Calculated properties

When Cd$_2$Cs$_2$SnTe$_4$ in C2/m, No. 12 is calculated with DFT-PBEsol, the bulk modulus K is 21 GPa.
When CuMoO$_4$ in Cmcm, No. 63 is calculated with DFT-PBEsol, the bulk modulus K is 69 GPa. Experimentally, CuMoO4 (α, P-1) has a bulk modulus of 67 GPa (second-order Birch-Murnaghan fit, B' fixed at 4, high-pressure powder XRD).
When BaGeLi$_2$O$_4$ in I-42m, No. 121 is calculated with rigid-ion Morse (force field), the bulk modulus K is 76 GPa.
We ran PET-MAD-S 1.6 (machine-learned potential) on Au$_6$HgInMg$_4$ in P2/m, No. 10 and found that its bulk modulus K is 84 GPa.
When WRuCuNi in Pmmm is calculated with DFT (r2SCAN), the bulk modulus K is 264 GPa.
We ran MACE-MPA-0 (machine-learned potential) on CoCu$_8$ in I4/mmm, No. 139 and found that its bulk modulus K is 134 GPa.
We ran SevenNet-l3i5 (machine-learned potential) on TaV5W6 in Immm and found that its bulk modulus K is 265 GPa.
We ran SevenNet-l3i5 (machine-learned potential) on Ag$_3$Pt$_2$Sc$_3$ in P-62m, No. 189 and found that its bulk modulus K is 105 GPa.
When Sb$_2$SnZn$_2$ in I4cm, No. 108 is calculated with DFT (r2SCAN), the bulk modulus K is 50 GPa.
We ran DFT-PBEsol on Pt$_5$Rh$_2$Ru$_7$ in P3m1, No. 156 and found that its bulk modulus K is 309 GPa.
When Ni5Zn2As in I4/mmm is calculated with PET-OMat-S (machine-learned potential), the bulk modulus K is 162 GPa.
We ran DFT-PBEsol on Co$_2$Ni$_4$Pt$_3$ in C2/m, No. 12 and found that its bulk modulus K is 246 GPa.